Calculated properties

Formula	Space group	Method	Volume per atom [Å^3/atom]
Ca3Pb6BiSb2	C2/m	DFT (PBEsol)	28.5
CaMg2NSb	P4/mmm	N12-SX	18.2
Cs4K2Rb2SeS3	Fmm2	r2SCAN meta-GGA	42.4
AgCu2Ga	P4/mmm	DFT (PBEsol)	13.5